Computed values

Cd2HgSe2Te (Cm), Sb substituting for Se (next to 2 Cd and 2 Hg), 1 in 12
functional: DFT-LDA
remark: doubtful: it includes the strain energy of another functional's geometry
substitution energy: 1.52 eV

Ga5As3Sb2 (Cm), Ge substituting for Sb, 1 in 6
functional: r2SCAN meta-GGA
remark: doubtful
substitution energy: 0.54 eV

YZr3N4 (Pm-3m, No. 221), Sc replacing Zr (Sc_Zr), 1 of 12 replaced
functional: DFT (PBEsol)
remark: doubtful
substitution energy: -0.30 eV

Fe13Ge3 (Pm-3m, No. 221), Os replacing Fe (Os_Fe) (site 2 of 4), 1 of 26 replaced
functional: MACE-MPA-0 (machine-learned potential)
substitution energy: 0.65 eV